At the DD-PBE0 on HSE06 geometries level, the Zr(Al)–Zr(Al) pair in AlN (charge +1, spin 1/2, about Cs symmetry, nucleus: N with 3 Al at 1.87 to 1.89 Å and 1 Zr at 2.09 Å, 2.09 Å from the atom with the most spin, mean of 2 alike) shows an isotropic ¹⁴N hfcc of 7.62 MHz, a ¹⁴N dipolar HFCC A_dip (A∥ = A_iso + 2A_dip) of 1.72 MHz, an e²Qq/h (¹⁴N) of -0.97 MHz and a N↑ − N↓ in the atom's Voronoi cell of 0.034 electrons. At the PBEsol on HSE06 geometries level, a Pd(Ga) center in GaN (charge +1, spin 1, about C3v symmetry, nucleus: N with 3 Ga at 1.94 to 1.98 Å and 1 Pd at 2.06 Å, 2.06 Å from the atom with the most spin, mean of 3 alike) shows an isotropic ¹⁴N hfcc of 10.7 MHz, a ¹⁴N dipolar HFCC A_dip (A∥ = A_iso + 2A_dip) of 5.61 MHz, an e²Qq/h (¹⁴N) of 1.37 MHz and a N↑ − N↓ in the atom's Voronoi cell of 0.291 electrons. According to PBEsol on HSE06 geometries, B on Si's site next to Ge on Si's site in β-Si3N4 in P63/m (charge 0, spin 1/2, about Cs symmetry, nucleus: N with 1 B at 1.58 Å and 2 Si at 1.73 Å, 2.59 Å from the atom with the most spin, mean of 2 alike) has an isotropic ¹⁴N hfcc of 2.18 MHz, a ¹⁴N dipolar HFCC A_dip (A∥ = A_iso + 2A_dip) of 2.22 MHz, an e²Qq/h (¹⁴N) of -2.24 MHz and a N↑ − N↓ in the atom's Voronoi cell of 0.041 electrons. At the DFT-HSE06 level, the B(N)–Hᵢ pair in h-BN in P6₃/mmc, no. 194 (at the measured lattice, charge 0, spin 1/2, about Cs symmetry, nucleus: N with 3 B at 1.45 Å, 3.26 Å from the atom with the most spin, mean of 2 alike) shows an isotropic ¹⁴N hfcc of 2.20 MHz, a ¹⁴N dipolar HFCC A_dip (A∥ = A_iso + 2A_dip) of 0.83 MHz, an e²Qq/h (¹⁴N) of -0.10 MHz, an EFG asymmetry parameter η of 0.47, a N↑ − N↓ in the atom's Voronoi cell of 0.015 electrons and a net s-electron spin within the atom's projector augmented-wave sphere of 0.001 electrons.